Calculations on rhombohedral InGeSb₂ in R3̄m, #166 with optB88-vdW yield a computed band gap of 0.00 eV.